Computed values

crystal, space group, system, functional, lattice constant a [Å], lattice constant c [Å], density [g/cm³], mean distance to the nearest neighbour [Å], shortest distance from Na to its first shell of neighbours [Å], longest distance from Na to its first shell of neighbours [Å]
HgNa₂Se₂, I4/mmm, ε_biax = +1.6% in the (001) plane, DFT-r2SCAN, 4.311, 16.32, 4.428, 2.669, 3.026, 3.061